Simulation summary

Q: What does r2SCAN+U give for cubic perovskite SrCoO3 (Pm-3m) (element: Li)?
A: The theoretical Eg (Li-filled) is 1.52 eV.

Task: estimate the r2SCAN+U result for the manganese oxide MnO2 (R-3m) (element: Li).
Answer: theoretical Eg (Li-filled) 2.00 eV